First-principles data

formula	space group	case	lab value	theory	calculated band gap [eV]
chalcopyrite CuGaTe2	-	uniaxial [100] strain of +2%	unstrained CuGaTe2 (chalcopyrite, I-42d): band gap 1.23 eV	HISS+SOC	1.5
trigonal AsSeI	P3m1	-	-	HLE16	1.4
tetragonal Mg2RhAu4	I4/mmm	-	-	HSE06 hybrid DFT	0.0
rhombohedral Sc2SiGeS6	R3	same cell size and shape as Sc2SiGeSe6	-	DD-RSH-CAM	2.7
PbNbNO2	I4cm	-	-	HSE06 hybrid DFT	2.0
Li2SnGeSe4	Cm	-	-	DSH	2.4
Rb2Mg2H4ClF	I4/mmm	-	-	r2SCAN meta-GGA	2.7
tetragonal SrPd2Au4	I4/mmm	-	-	WC	0.0
monoclinic Cu2PbSTeSe	P2_1	-	-	HSE06 hybrid DFT	0.0
monoclinic Hf2ZrTiS4Se4	C2/m	-	-	rev-vdW-DF2	0.2
β-cristobalite SiO2	I-42d	-	SiO2 (phase not stated): band gap 9.0 eV (300 K)	TPSS	6.0
hexagonal ordered Hf0.75Zr0.25C	P-6m2	-	-	r2SCAN meta-GGA	0.0
tetragonal NaZn2GaO4	I-42m	-	-	HSE12	3.8
monoclinic RbAsCl2F2	C2	-	-	DFT (PBEsol)	4.2
trigonal ordered In0.25Al0.75N	P3m1	-	-	MGGAC	2.0
orthorhombic ordered W0.25Mo0.75	Cmmm	-	-	HSE06 hybrid DFT	0.0